Simulation summary

r2SCAN+rVV10 predicts that VSbF8 (Imm2) (remark: the magnetic order is undecided) has a highest magnetic moment on any atom of 1.54 μB, a saturation magnetic polarisation Js of 0.21 T and a min(E_non-FM) − EFM of 0.0 meV per magnetic atom.
r2SCAN+rVV10 gives Zn3NiS5 (P-6m2, #187) a highest magnetic moment on any atom of 0.33 μB, a saturation magnetic polarisation Js of 0.00 T, a magnitude of the spin polarisation of the Fermi-level density of states of 0.00 % and a min(E_non-FM) − EFM of -4 meV per magnetic atom.
r2SCAN+U predicts that Cu3MgSi4O12 (P-1, #2) (remark: the magnetic order is undecided) has a highest magnetic moment on any atom of 0.76 μB, a saturation magnetic polarisation Js of 0.05 T and a min(E_non-FM) − EFM of -1 meV per magnetic atom.
r²SCAN predicts that BaTcO3 (Pm-3m, #221) has a highest magnetic moment on any atom of 1.50 μB, a saturation magnetic polarisation Js of 0.00 T and a min(E_non-FM) − EFM of -412 meV per magnetic atom.
r²SCAN predicts that Sc2B (P-6m2) (remark: the magnetic order is undecided) has a highest magnetic moment on any atom of 0.46 μB, a saturation magnetic polarisation Js of 0.22 T, a magnitude of the spin polarisation of the Fermi-level density of states of 11 % and a min(E_non-FM) − EFM of 0.0 meV per magnetic atom.
r²SCAN gives Y2NiSi2 (C2/m, #12) a highest magnetic moment on any atom of 0.17 μB, a saturation magnetic polarisation Js of 0.08 T and a magnitude of the spin polarisation of the Fermi-level density of states of 37 %.
r2SCAN+U predicts that Mg7Mn2V3O12 (P-1, #2) has a highest magnetic moment on any atom of 4.19 μB, a saturation magnetic polarisation Js of 0.00 T and a min(E_non-FM) − EFM of -143 meV per magnetic atom.
HSE06 gives FeInMoO6 (P2_1, #4) a highest magnetic moment on any atom of 3.93 μB, a saturation magnetic polarisation Js of 0.00 T and a min(E_non-FM) − EFM of -147 meV per magnetic atom.